Computed values

r2SCAN meta-GGA gives BaSrMgLaTe4 (P2/m) a mean distance d$_{avg}$ of the 6 nearest atoms from the Mg site of 3.074 Å. HSE06 hybrid DFT gives monoclinic Mg$_5$Se$_6$Sr (C2/m) a mean distance d$_{avg}$ of the 6 nearest atoms from the Mg site of 2.775 Å. HSE06 hybrid DFT predicts that monoclinic Bi$_2$MgO$_4$ (C2/m) has a mean distance d$_{avg}$ of the 6 nearest atoms from the Mg site of 2.187 Å.